DFT results

(110) MoRh$_2$Zn surface (P4/mmm), 3.9 Å slab | r2SCAN meta-GGA | surface energy per unit area 2.43 J m⁻²
CuGaSn (R-3m), (11-20) surface, 10.7 Å film | HISS (remark: doubtful: it includes the strain energy of another functional's geometry) | surface energy per unit area 0.71 J m⁻²
(001) MgZrTiO$_5$ surface (C2/m), 10.2 Å slab | rMS-RPBEl | surface energy per unit area 1.28 J m⁻²
(110) TaCo surface (Cmcm), 4.2 Å slab | EAM (force field) | surface energy per unit area 2.11 J m⁻²
(110) TiNb surface (Pm$\bar{3}$m), 18.2 Å slab | r2SCAN meta-GGA | surface energy per unit area 1.95 J m⁻²
(001) TaNi$_6$Cu$_5$ surface (P2/m), 6.1 Å slab | SevenNet-l3i5 (machine-learned potential) | surface energy per unit area 1.36 J m⁻²
(100) ordered Cd$_{0.2}$Hg$_{0.8}$Te surface (Imm2), 9.2 Å slab | vdW-DF3-opt1 (remark: doubtful: it includes the strain energy of another functional's geometry) | surface energy per unit area 0.27 J m⁻²
(001) TiCoGa$_2$ surface (Cmcm), 9.2 Å slab | DFT-LDA (remark: doubtful: it includes the strain energy of another functional's geometry) | surface energy per unit area 2.25 J m⁻²
(10$\bar{1}$0) Ti$_3$W$_3$Al$_2$ surface (R32), 4.1 Å slab | EAM (force field) | surface energy per unit area 1.48 J m⁻²
(110) CsNa$_2$Bi surface (Fm$\bar{3}$m), 11.5 Å slab | r2SCAN+D3(BJ) (remark: doubtful: it includes the strain energy of another functional's geometry) | surface energy per unit area 0.23 J m⁻²
(010) MgPb$_2$Sn$_2$Se$_5$ surface (Imm2), 12.0 Å slab | BLYP (remark: doubtful: it includes the strain energy of another functional's geometry) | surface energy per unit area 0.01 J m⁻²
(100) PtPd$_8$Zn$_2$ surface (C2/m), 6.7 Å slab | SevenNet-0 (machine-learned potential) | surface energy per unit area 1.58 J m⁻²
(100) Ti$_2$In$_5$ surface (P4/mbm), 5.0 Å slab | PET-OMat-S (machine-learned potential) | surface energy per unit area 1.03 J m⁻²
(110) Y$_5$NiAu$_4$ surface (P4/mmm), 9.9 Å slab | SevenNet-l3i5 (machine-learned potential) | surface energy per unit area 0.66 J m⁻²
TaIrZn2 (I-4m2), (100) surface, 10.4 Å film | r2SCAN meta-GGA | surface energy per unit area 2.10 J m⁻²
Co2Ni2Cu (P-3m1), (10-10) surface, 4.3 Å film | HSE06 hybrid DFT (remark: doubtful: it includes the strain energy of another functional's geometry) | surface energy per unit area 1.87 J m⁻²
(110) MnGaB surface (Cmmm), 5.5 Å slab | r2SCAN meta-GGA (remark: doubtful: the cells may be in different spin or electronic states, so their differences needn't come from the stated change) | surface energy per unit area 1.67 J m⁻²
Ni3GeSi (P-6m2), (11-20) surface, 9.5 Å film | vdW-DF (remark: doubtful: it includes the strain energy of another functional's geometry) | surface energy per unit area 1.41 J m⁻²
(110) CoNiCu surface (P4mm), 6.9 Å slab | HSE06 hybrid DFT (remark: doubtful: it includes the strain energy of another functional's geometry) | surface energy per unit area 1.39 J m⁻²
(100) Rh$_3$Pd surface (I4/mmm), 7.6 Å slab | GGA-PBEsol | surface energy per unit area 2.55 J m⁻²
(010) V$_3$WRu$_2$ surface (Cmmm), 12.7 Å slab | DFT-LDA (remark: doubtful: it includes the strain energy of another functional's geometry) | surface energy per unit area 3.36 J m⁻²
(010) MgPb$_2$SSe$_2$ surface (Imm2), 11.8 Å slab | HSE06 hybrid DFT | surface energy per unit area 0.10 J m⁻²
(11$\bar{2}$0) GaBAs$_2$ surface (P3m1), 7.3 Å slab | HSE06 hybrid DFT | surface energy per unit area 0.42 J m⁻²
(111) TiRh$_3$ surface (Pm$\bar{3}$m), 6.6 Å slab | DFT-LDA (remark: doubtful: it includes the strain energy of another functional's geometry) | surface energy per unit area 2.68 J m⁻²
(100) Ti$_5$Te surface (Cmmm), 8.1 Å slab | r2SCAN meta-GGA | surface energy per unit area 1.54 J m⁻²
(11$\bar{2}$0) BaGaAl surface (P$\bar{6}$m2), 13.3 Å slab | vdW-DF-C09 (remark: doubtful: it includes the strain energy of another functional's geometry) | surface energy per unit area 1.07 J m⁻²
BaAu2InSn (P4/nmm), (110) surface, 4.9 Å film | GGA-PBEsol | surface energy per unit area 0.67 J m⁻²
CoPdNi2 (R3m), (11-20) surface, 6.4 Å film | GGA-PBEsol | surface energy per unit area 2.30 J m⁻²
(110) Ba$_4$Sr$_3$Ca$_2$ surface (C2/m), 12.5 Å slab | HSE06 hybrid DFT (remark: doubtful: it includes the strain energy of another functional's geometry) | surface energy per unit area 0.35 J m⁻²
LaAuGaAl2 (Imm2), (100) surface, 8.6 Å film | GGA-PBEsol | surface energy per unit area 1.29 J m⁻²
(100) PdNiAu$_6$ surface (I4/mmm), 6.0 Å slab | SevenNet-l3i5 (machine-learned potential) | surface energy per unit area 0.97 J m⁻²
Ti2Cu3Al (P63/mmc), (10-10) surface, 4.3 Å film | GGA-PBEsol | surface energy per unit area 2.03 J m⁻²